an O vacancy near the interface of Al2O3 on As-terminated In0.5Ga0.5As(001), 1.8 Å into the amorphous Al2O3 from interface 1, the upper As-terminated (001) face of In0.5Ga0.5As against Al2O3, total charge +2, reaction: H in the O vacancy + H on a nearby anion → the vacancy + H2; r2SCAN + transition-state theory with a kT/h prefactor (remark: one path at one site in one model; the H2 is bound to the site; not checked against measurements); decadic logarithm of the ZPVE-corrected rate constant of the reverse reaction in s⁻¹ at 125 °C 9.0; decadic logarithm of the ZPVE-corrected rate constant of the reverse reaction in s⁻¹ at 400 °C 10.8
H-covered Si(111) with one adatom bound to each topmost Si, etch step (*Si)GeF3 → *SiF + GeF2(g) (GeF2 leaving), 1.15 nm² surface cell; r2SCAN+rVV10 (remark: this method missed its lab check on desorption); rxn energy (to sep. products) 0.45 eV